{"formula": "wurtzite GaN co-doped with Mg (12.5% of cation sites) and Si (12.5% of cation sites)", "case": "zero stress, one Ga36Mg6Si6N48 special quasirandom structure (SQS), single-domain", "xc": "r²SCAN+rVV10", "remark": "not checked against measurements", "elastic constant C11 [GPa]": 346, "elastic constant C12 [GPa]": 131, "elastic constant C13 [GPa]": 98, "elastic constant C33 [GPa]": 370, "elastic constant C44 [GPa]": 95}
{"formula": "aluminum-doped wurtzite ZnO (8.33% of the cation sites) with 4.17% compensating cation vacancies", "case": "zero stress, one Zn42Al4O48 special quasirandom structure (SQS), single-domain", "xc": "LDA", "remark": "not checked against measurements", "elastic constant C11 [GPa]": 201, "elastic constant C12 [GPa]": 121, "elastic constant C13 [GPa]": 106, "elastic constant C33 [GPa]": 211, "elastic constant C44 [GPa]": 38}